Computed values

Calculations on Hf2ZrTe3S2Se (space group Cm, #8) with HSE06+D3(BJ) yield a formation energy per atom of -1.36 eV/atom.
Calculations on GaAlSTe2 (space group Cc, #9) with MS2 (remark: doubtful: it includes the strain energy of another functional's geometry) yield a formation energy per atom of -0.57 eV/atom.